According to r2SCAN meta-GGA, O vacancy with added S near the amorphous SiO₂/amorphous InGaZnO₄ interface (a-InGaZnO₄ side of interface 1, d = 0.8 Å) (remark: one site in one model; a lower structure may be missing; includes a wider rearrangement of the stack; an unsure charge correction; not checked against measurements) has a passivation reaction energy (negative if exothermic) exchanging atoms with orthorhombic S8 (Fermi level at mid-gap of amorphous InGaZnO4) of 0.47 eV and a passivation reaction energy (negative if exothermic) from H2S, releasing H2 (Fermi level at mid-gap of amorphous InGaZnO4) of 0.75 eV.